DFT results

Nb3Al2C (P4132), Ga substituting for Al, 1 in 8 by DFT (LDA) → substitution energy E_sub -0.04 eV
PdPtSb2 (P-3m1), Si substituting for Sb, 1 in 18 by DFT-r2SCAN → a 4.094 Å, unit-cell parameter c 5.657 Å, avg. dopant–NN distance (6 neighbors) 2.458 Å, relative variation of the volume per atom -1.214 %
InBiTe2 (R-3m) by PET-OMat-S (machine-learned potential) (remark: without LO-TO splitting) → highest-frequency Γ mode without LO–TO splitting 100 cm-1
HfIr8 (100) (I4/mmm), 8.2 Å film by DFT (LDA) → E_vac − EF 4.73 eV